Computed values

Formula & Symmetry & System & Method & Remark & Dilute-limit defect resistivity per at.% [μΩ cm per at.%] \\
\hline
nickel disilicide (NiSi$_2$) & Fm$\bar{3}$m & off-center F on the Si site & LAK + defect scattering theory & not checked against measurements; the real crystal may never be dilute in its defects & 38.4 \\